Calculated properties

r2SCAN gives an O atom (bonded to 3 Ga; 2.80 Å from the defect) at an O vacancy holding one H (charge +1; as H on metal; the missing O was bonded to 2 Ga and 2 Zn; nearest metals Zn at 1.6 Å, Zn at 2.2 Å, Ga at 2.3 Å, Ga at 2.6 Å and Ga at 3.5 Å) in amorphous InGaZnO4 (cooled at 3 K/ps) (remark: not checked against measurements; a learned potential made the glass; without the cell's charged background, about 0.2 eV higher per unit of positive charge; with the core hole its sign may differ) a ΔEB(O 1s, initial state) with respect to the pristine-film O average of 0.64 eV and a defect-induced initial-state shift in the O 1s binding energy of the same atom of -0.07 eV.